* TiBiNaO4 (P2/c, no. 13): r²SCAN+rVV10 density-of-states mass of the electrons 2.55 mₑ, density-of-states mass of the holes 3.65 mₑ, electrons' least distance to the next band, among the states near their edge 0.00 eV, electron mass in the lightest direction 0.49 mₑ, distance from the electrons' edge to the other spin's 0.00 eV, electrons' distance to the next band at their edge 0.22 eV
* ZnH2O (P3m1, no. 156): r2SCAN density 3.42 g/cm³, energy above competing phases 88 meV/atom, cohesive energy 2.98 eV/atom
* LiReN2 (P63/mmc): HSE06 volume 9.0 Å³/atom
* Tc2MoWNb2Ti (Pnma, no. 62): r2SCAN volume 15.9 Å³/atom
* Tl2GeO3 (Aem2, no. 39): r2SCAN net magnetic moment 0.00 μB/atom
* NaTe2 (I4/mcm): r2SCAN volume 31.3 Å³/atom
* LaSiO3 (P2_1/c, no. 14): r2SCAN shear modulus 21 GPa, Young's modulus 53 GPa
* Ni3MgLi2O8 (P6_3mc, no. 186): r2SCAN bulk modulus 137 GPa
* zinc metavanadate (C2/m, no. 12): r2SCAN hole self-trapping energy 0.19 eV, depth of the self-trapped hole's level 1.18 eV
* Ni12W3Ge (P4/mmm, no. 123): r2SCAN formation energy -0.08 eV/atom
* Ti6KN8 (P2_1/m, no. 11): PBEsol calculated band gap 0.00 eV
* Nb3Y6C8 (P-31m, no. 162), (2-1-12) surface plane: r2SCAN work function 3.35 eV